Computed values

According to PBEsol, Cu2PtAl3 (P4/mmm) has a lowest optical phonon at the zone centre (negative if imaginary) of 85.52 cm⁻¹. At the HSE06 level, NaNbO3 (sodium metaniobate) (Pm-3m) (at 8 GPa) (remark: doubtful) shows a lowest optical phonon at the zone centre (negative if imaginary) of -167.2 cm⁻¹. According to PET-OMAD-S (machine-learned potential), Cu9In4 (P-43m) (at 10 GPa) has a lowest optical phonon at the zone centre (negative if imaginary) of 29.99 cm⁻¹. At the rVV10 level, C4H4BI3N2 (P-1) shows a lowest optical phonon at the zone centre (negative if imaginary) of 25.30 cm⁻¹. According to MACE-MPA-0 (machine-learned potential), MoW6Al (P4/mmm) has a lowest optical phonon at the zone centre (negative if imaginary) of 109.0 cm⁻¹. According to PET-OMat-S (machine-learned potential), MgMn2Hg2Te5 (Imm2) has a lowest optical phonon at the zone centre (negative if imaginary) of 20.98 cm⁻¹. At the SevenNet-0 (machine-learned potential) level, KSc2NbO6 (C2/m) shows a lowest optical phonon at the zone centre (negative if imaginary) of -93.10 cm⁻¹. According to PET-OMat-S (machine-learned potential), PdPt6Sn4 (P3m1) has a lowest optical phonon at the zone centre (negative if imaginary) of -27.88 cm⁻¹. At the PET-OMAD-S (machine-learned potential) level, Ga8N4As3Sb (P3m1) shows a lowest optical phonon at the zone centre (negative if imaginary) of 24.63 cm⁻¹. At the SevenNet-0 (machine-learned potential) level, BaZn2O3 (Immm) shows a lowest optical phonon at the zone centre (negative if imaginary) of 84.38 cm⁻¹. According to MACE-MPA-0 (machine-learned potential), MoPt2Co (Cmcm) has a lowest optical phonon at the zone centre (negative if imaginary) of 66.43 cm⁻¹. At the PET-OMat-S (machine-learned potential) level, Sn3SeTe2 (P-3m1) shows a lowest optical phonon at the zone centre (negative if imaginary) of -34.54 cm⁻¹. According to PBEsol, Nb4InSnC2 (P-6m2) has a lowest optical phonon at the zone centre (negative if imaginary) of 71.56 cm⁻¹. At the PBEsol level, Y2PtZn (P4/mmm) shows a lowest optical phonon at the zone centre (negative if imaginary) of 85.79 cm⁻¹. According to PBEsol, NpPt (Cmcm) (+1% biaxial strain in the (001) plane) has a lowest optical phonon at the zone centre (negative if imaginary) of 49.06 cm⁻¹. According to PBEsol, FeAg3 (Pm-3m) (remark: not the ground state) has a lowest optical phonon at the zone centre (negative if imaginary) of 108.7 cm⁻¹. According to PBEsol, Li2ZnTi3O8 (P213) (-0.8% biaxial strain in the (001) plane) has a lowest optical phonon at the zone centre (negative if imaginary) of 94.95 cm⁻¹, a mean electronic relative permittivity of 5.003 and a long-wavelength refractive index (mean over directions) of 2.237. According to PBEsol, Ag3P (Pm-3m) has a lowest optical phonon at the zone centre (negative if imaginary) of -68.93 cm⁻¹ and a birefringence (extraordinary less ordinary index) of 0.000. At the PET-OMat-S (machine-learned potential) level, Au2Ni2In2BiSb (Pm) shows a lowest optical phonon at the zone centre (negative if imaginary) of 33.41 cm⁻¹. According to rVV10, C6H5N3OS (P21) (at 2 GPa) has a lowest optical phonon at the zone centre (negative if imaginary) of 44.67 cm⁻¹. At the MACE-MPA-0 (machine-learned potential) level, BaSe2S (P-421m) shows a lowest optical phonon at the zone centre (negative if imaginary) of 39.41 cm⁻¹. According to PET-MAD-S 1.6 (machine-learned potential), Pb2SnZnS4 (P4/mmm) has a lowest optical phonon at the zone centre (negative if imaginary) of -156.6 cm⁻¹. At the PET-OMAD-S+D3(BJ) (machine-learned potential) level, Cs2TlRhCl6 (Fm-3m) shows a lowest optical phonon at the zone centre (negative if imaginary) of 24.95 cm⁻¹. At the MACE-MPA-0 (machine-learned potential) level, Nb2NiAl3 (P63/mmc) shows a lowest optical phonon at the zone centre (negative if imaginary) of 101.9 cm⁻¹. At the PBEsol level, CoPd4In (Cmmm) shows a lowest optical phonon at the zone centre (negative if imaginary) of 123.5 cm⁻¹. At the MACE-MPA-0 (machine-learned potential) level, ordered LaCd0.5Zn0.5BiO (P-4m2) shows a lowest optical phonon at the zone centre (negative if imaginary) of 34.61 cm⁻¹. At the MACE-MPA-0 (machine-learned potential) level, Sr3Sc4O9 (R3) shows a lowest optical phonon at the zone centre (negative if imaginary) of 77.73 cm⁻¹. According to PBEsol, Ni7Al (I4/mmm) has a lowest optical phonon at the zone centre (negative if imaginary) of 156.4 cm⁻¹. According to MACE-MPA-0 (machine-learned potential), PdRuSi2 (P4mm) has a lowest optical phonon at the zone centre (negative if imaginary) of 118.4 cm⁻¹. At the SevenNet-0 (machine-learned potential) level, Nb7Rh6 (R-3m) shows a lowest optical phonon at the zone centre (negative if imaginary) of 52.63 cm⁻¹. At the PET-MAD-S 1.6 (machine-learned potential) level, ZnMoO4 (I41/a) shows a lowest optical phonon at the zone centre (negative if imaginary) of -42.07 cm⁻¹. At the SevenNet-0 (machine-learned potential) level, B2 WMo (Pm-3m) (+1% biaxial strain in the (001) plane) shows a lowest optical phonon at the zone centre (negative if imaginary) of 96.96 cm⁻¹.